DFT results

1. interface-adjacent O vacancy for o-Hf0.5Zr0.5O2(100) on a-SiO2, 4.5 Å into the orthorhombic Hf0.5Zr0.5O2 from interface 2, at a site bonded to 1 Hf + 2 Zr: r2SCAN meta-GGA (remark: one site in one model; the same calculation in HSE06 missed its lab check) ε(+2/+1) − E_VBM (orthorhombic Hf0.5Zr0.5O2) 2.73 eV, ε(+1/0) − E_VBM (orthorhombic Hf0.5Zr0.5O2) 3.28 eV, ε(0/-2) − E_VBM (orthorhombic Hf0.5Zr0.5O2) 4.27 eV